Formula	Space group	System	Functional	a [Å]	Lattice parameter c [Å]	Density [g cm⁻³]	Average nearest-neighbor distance [Å]	Shortest O nearest-neighbour distance [Å]	Longest center-to-vertex distance in the O coordination polyhedron [Å]
InAlO3	R3c	+4.5% biaxial strain in the (0001) plane	DFT (PBE)	5.433	13.14	5.630	2.002	1.956	2.339